crystal & case & functional & remark & shortest Mo–X distance (X = any atom) [Å] \\
\hline
Mo atom inserted into amorphous GeSe & charge state +5, ground-state site in each structural model, averaged over models & r2SCAN & this method missed its lab check; a learned potential made the glass & 2.45 \\
Mo atom inserted into amorphous Hf2Si2O5N2 & charge state 0, ground-state site in each structural model, averaged over models & r2SCAN & this method missed its lab check; a learned potential made the glass & 2.06 \\